Computed values

Formula  Space group  Method  Remark  ΔH$_{mix}$ relative to Mg$_{2}$HfPb (P4/mmm) and Mg$_{2}$ZrPb (P4/mmm) [meV/atom]
Pb$_{2}$ZrHfMg$_{4}$  P4/mmm, No. 123  LAK  doubtful: it includes the strain energy of another functional's geometry  -0.394